DFT results

Q: What does DFT-PBEsol give for FeNbF6 (Fm-3m) (+1% biaxial strain in the (001) plane, other dimensions held) (remark: without LO-TO splitting)?
A: The highest zone-center phonon frequency is 539 cm⁻¹.

Task: estimate the RPA@r2SCAN result for AlInO₂Cl₂ (Pmm2).
Answer: formation energy -2.09 eV per atom

Q: What does DFT (r2SCAN) give for ScWO₄ (Cmmm) (remark: without LO-TO splitting)?
A: The highest zone-center phonon frequency is 838 cm⁻¹.

Task: estimate the DFT-PBEsol result for Ga₃AlPAs₃ (P3m1) (+2% biaxial strain in the (0001) plane, other dimensions held).
Answer: lowest optical phonon at the zone centre (negative if imaginary) 49.42 cm⁻¹